Computed values

r2SCAN meta-GGA gives an O atom (bonded to 2 Ga and 1 Zn; 3.25 Å from the defect) at an O vacancy with one H 3.7 Å away (charge -1; as H on metal; the missing O was bonded to 1 In, 1 Ga and 2 Zn; the metals nearest to the vacant site are Ga at 1.2 Å, Ga at 1.7 Å, Ga at 2.8 Å, Zn at 3.0 Å and In at 3.3 Å) in a-InGaZnO4 obtained at a quenching rate of 3 K ps⁻¹ (remark: not checked against measurements; a learned potential made the glass; it may ionize in a larger cell; metals trap two of the electrons, and in HSE06 such forms are almost never as stable as charge +1; without the cell's charged background, about 0.2 eV higher per unit of positive charge; with the core hole its sign may differ) a ΔEB(O 1s, initial state) with respect to the pristine-film O average of -0.42 eV and an initial-state ΔBE(O 1s) vs. the same atom without the defect of -0.45 eV.

r2SCAN meta-GGA gives an O atom (bonded to 4 Zn; 3.02 Å from the defect) at an O vacancy (charge 0; the missing O was bonded to 1 In and 3 Zn; nearest metals Zn at 1.7 Å, Zn at 1.9 Å, Zn at 2.0 Å, In at 2.6 Å and Zn at 3.1 Å) in indium zinc oxide (amorphous, 1 In per 5 Zn) (remark: not checked against measurements; a learned potential made the glass; it may ionize in a larger cell; with the core hole its sign may differ) a ΔEB(O 1s, initial state) with respect to the pristine-film O average of -0.10 eV and an initial-state ΔBE(O 1s) vs. the same atom without the defect of -0.07 eV.